First-principles data

O4SrW (P4/nbm), Cl substituting for O (Cl_O) / r2SCAN with HSE06 band edges (remark: further charges may be stable) / number of unpaired electrons in the +1 charge state 0.00 / number of unpaired electrons in the 0 charge state 1
Mg(ClO4)2·2H2O (C2/m), (001) surface, ending in O over Cl / r2SCAN+rVV10 / ESS − EV (filled surface states) 0.49 eV / average surface stress (fxx + fyy)/2 (positive in tension) -0.2 N/m